Computed values

OH-terminated amorphous HfO₂ (6.7 OH nm⁻²), reaction [C5H7O2]* + Hf(NEtMe)4 → NEtMe* + [C5H7O2]Hf(NEtMe)3* (Hf(NEtMe)4 = tetrakis(ethylmethylamido)hafnium) at a full inhibitor layer of acetylacetone (enol) (bound by Hacac + OH* → C5H7O2* + H2O; 3.3 per nm²), A = 1.19 nm², P = 10 Pa by transition-state theory on rev-vdW-DF2//r2SCAN+rVV10 (remark: not checked against measurements; a higher saddle may lie on the way; an unconfirmed saddle; crowded by its periodic images; one patch of a glass that a learned potential made; with estimated vibrations) → log10 of the rate constant from the adsorbed state in s⁻¹ at 250 °C -15.4
interstitial oxygen impurity just beneath the (10-10) face of ruthenium, 1.4 oxygen atoms per nm², in the most stable of the sites lying up to 2.15 Å under the surface by BEEF-vdW on rescaled rev-vdW-DF2 geometries (remark: the same calculation in rev-vdW-DF2 missed its lab check on pure metals) → ΔE_abs of O vs. gas-phase H₂O − H₂ (negative = exothermic) 3.37 eV, ΔE vs. O(ads) 3.65 eV
gas-phase reaction Ti(SiMe3)(OMe)3 → Ti(OMe)3 + SiMe3 by a collision-limit estimate on r2SCAN-D4//PBE0-D3(BJ) (remark: not checked against measurements) → maximum possible log10 k∞ at 200 °C, k∞ in s⁻¹ -0.7, maximum possible log10 k∞ at 300 °C, k∞ in s⁻¹ 3.1, maximum possible log10 k∞ at 400 °C, k∞ in s⁻¹ 5.8
InGaZnO₄ in the amorphous phase, O atom (neighbours Ga at 1.88 Å (which has 5 O), Zn at 1.93 Å (5 O), In at 2.13 Å (6 O)), quenched, defect-free, sample ID 7, 1 eV broadening applied, energy calibrant: measured ZnO peak by LAK with a full core hole on r2SCAN geometries (remark: not checked against measurements; a learned potential made the glass) → maximum cross-section σ_max of the 1st of 4 O K-edge absorption peaks 0.88 Mb, absolute height of the 2nd of 4 peaks in the oxygen K-edge absorption spectrum 0.77 Mb, O K-edge NEXAFS cross section at the 3rd of 4 maxima 0.68 Mb, O K-edge NEXAFS peak height (absolute cross section, 4th of 4 peaks) 0.42 Mb
amorphous In-Ga-Zn oxide (In:Ga:Zn = 1:1:4), Zn atom (neighbours O at 1.96, 1.96, 1.97 and 2.03 Å; nearest metal Zn at 2.87 Å), defect-free, quenched sample 3 by HSE06 ΔSCF on r2SCAN geometries (remark: not checked against measurements; a learned potential made the glass) → Zn 2p XPS binding energy shift vs. the mean over Zn atoms in the defect-free film -0.04 eV
β-Si₃N₄ (P6₃/m, No. 176), As dopant on a Si site, charge -2, spin 1/2, about C1 symmetry, nucleus: N with 3 Si at 1.72 to 1.75 Å, 3.06 Å from the atom with the most spin by HSE06 hybrid DFT (remark: this charge is never the stable one) → spin-up minus spin-down p occupation in the atom's PAW sphere 0.021 electrons
polar orthorhombic Hf₀.₅Zr₀.₅O₂ (space group Pca2_1) with 6.25% of the cations replaced by Ba and 12.5% by Ta, fully relaxed, single Hf₁₃Zr₁₃Ta₄Ba₂O₆₄ SQS by HSE06 hybrid DFT (remark: not checked against measurements) → calculated bandgap energy (counting any defect levels) 4.7 eV
gas-phase reaction GeCl2(NH2)2 → GeCl(NH2)2 + Cl by CCSD(T)//PBE0-D3(BJ) → bond strength as the dissociation enthalpy at T = 298 K 401.8 kJ/mol
Hf-doped wurtzite Al₀.₇₅Sc₀.₂₅N with Hf on 12.5% of cation sites and charge-compensating vacancies on 4.17% of cation sites, zero stress, single Al₂₈Sc₁₂Hf₆N₄₈ SQS, homogeneous polarization switching via the nonpolar h-BN-like phase by HSE06 on r2SCAN+rVV10 geometries (remark: not checked against measurements) → ferroelectric switching barrier 68.6 meV per formula unit
pre-reactive complex in the gas-phase reaction of Si(CH₃)₃(OCH₃) with C₆H₅OH to give Si(CH₃)₃(OC₆H₅) and CH₃OH, singlet; second reactant: a molecular model of a phenolic hydroxyl; surface modeled: an oxidised carbon mask, or a resist by ωB97X-D3(BJ) → silicon–oxygen distance for the bond that the reaction cleaves 1.68 Å, Mayer bond order of the Si–O bond broken in the reaction 0.98, hydrogen–oxygen distance for the bond that the reaction cleaves 0.98 Å, Mayer bond order of the H–O bond broken in the reaction 0.95, r(Si–O) for the bond made in the reaction 3.81 Å, Mayer bond order of the Si–O bond formed in the reaction 0.00
gas-phase dissociative attachment (e + GeH(OH)₃ → OH + GeH(OH)₂⁻) by PBE0-D3(BJ)//ωB97X-D3(BJ) (remark: not checked against measurements) → 0 K thermochemical limit for the reaction 2.52 eV
the gas-phase dissociation AlMeF2 → AlF2 + CH3 by CCSD(T)//ωB97X-D3(BJ) (remark: not checked against measurements) → BDE at 0 K 3.62 eV
alpha-Al2O3 (R-3c), interstitial Au by HSE06 hybrid DFT (remark: this charge state isn't settled) → d_min(Au–O), q = -3 2.22 Å, d_min(Au–Al), q = -5 2.24 Å
amorphous SiO₂ with a surface OH density of 4.1 nm⁻², adsorbed product of the step O-H* + SiMe2(NMe2)2 → O-SiMe2(NMe2)* + HNMe2, surface concentration Γ = 0.69 nm⁻² by r2SCAN on r2SCAN+rVV10 geometries (remark: one small patch, and a learned potential made the glass; the surface is metastable, as it has a lower form; the product may have lower forms) → adsorption-induced vacuum level shift ΔE_vac (relative to the surface without adsorbate) -0.40 eV
Y in place of Hf paired with a vacancy of O at the 180° domain wall on (010) in polar orthorhombic (Pca21) Hf0.5Zr0.5O2, with the tetragonal pattern kept and the polar layers in register, cations ordered in planes that alternate along c, charge +1, defect at (0, 0, 0) and (-0.25, -0.25, 0.25) of the non-polar parent's cell, 3-fold O site, one defect per 53 Å² of wall by r2SCAN+rVV10 (remark: not checked against measurements; the wall slides freely from some places; uncorrected for its images' field, which can attract the wall) → binding energy between defect and domain wall, Eb > 0 for attraction 1.211 eV
defect-free O site near the all-amorphous interface of HfO₂ on In₃GaZn₂O₈, 3.4 Å into the amorphous HfO2 from interface 2, total charge +1, reaction: O-H → H on another O, sought towards the channel's middle by HSE06 hybrid DFT (remark: one path at one site in one model; not checked against measurements) → forward energy barrier 0.25 eV